When a free-standing (011) film of 12 cation layers cut from non-polar orthorhombic (Pbcn) Hf0.5Zr0.5O2 (indexed on a 4.9 × 5.7 × 5.2 Å cell, Hf and Zr in alternate planes, bare) is calculated with r2SCAN+rVV10 (remark: not checked against measurements), the interlayer separation Δz between cation planes 7 and 8 (plane 1 on the higher-vacuum-level side) is 1.902 angstrom, the interlayer separation Δz between cation planes 8 and 9 (plane 1 on the higher-vacuum-level side) is 1.879 angstrom, the interlayer separation Δz between cation planes 9 and 10 (plane 1 on the higher-vacuum-level side) is 2.002 angstrom, the interlayer separation Δz between cation planes 10 and 11 (plane 1 on the higher-vacuum-level side) is 1.938 angstrom and the interlayer separation Δz between cation planes 11 and 12 (plane 1 on the higher-vacuum-level side) is 1.563 angstrom. We ran r2SCAN+rVV10 on a vacuum-separated ZrO$_{2}$ (011) slab containing 8 cation planes and constructed from the non-centrosymmetric orthorhombic structure (space group Pca2_1) (P$_{s}$ along c, 2 × (F⁻ adsorbed on the + face, F replacing O on the − face) per cell of area 38 Å²) (remark: not checked against measurements; it may have no barrier to the lower form; only metastable) and found that its distance between cation planes 7 and 8, counting from the positively polarised side is 1.733 angstrom. When a vacuum-separated HfO$_{2}$ (110) slab containing 8 cation planes and constructed from the non-centrosymmetric orthorhombic structure (space group Pca2_1) (polarization along c, H$_{2}$O adsorbed on both sides, 5 per side per 36 Å² surface cell) is calculated with r2SCAN+rVV10 (remark: not checked against measurements; some molecules are loosely bound and turn easily; sensitive to the arrangement of H), the interlayer separation Δz between cation planes 7 and 8 (plane 1 on the higher-vacuum-level side) is 1.602 angstrom.